Computed values

Q: What does r2SCAN meta-GGA give for Cu1 Hf4 Zn1 (P4/mmm, tetragonal)?
A: The lattice constant a is 3.177 Å, the lattice constant c is 11.26 Å, the density is 12.32 g/cm³, the mean distance to the nearest neighbour is 2.861 Å and the shortest distance between two atoms is 2.836 Å.